Computed values

| crystal | case | method | remark | O-Zr bond distance [Å] | O–Zr bond length to the adsorbate [Å] | hydrogen-bond distance to the H of the donor O–H group [Å] |
|---|---|---|---|---|---|---|
| hydroxylated monoclinic ZrO2(-111), with 4.5 bridging OH per nm² | surface O atom (bonded to Zr, and to Zr of the adsorbate; accepting an H bond from O; 0.3 Å above the adsorbate-free surface's top heavy atom) beside the adsorbed product of the step O-Zr(C5H5)(NMe2)2* + O3 → O-Zr(C5H5)(NMe2)(NMeCH2-OOOH)* (earlier: ZrCp(NMe2)3 binds at O-H and loses NMe2 as HNMe2), coverage 0.75 per nm² | r2SCAN+rVV10 | the product may have lower forms | 2.03 | 1.93 | 2.10 |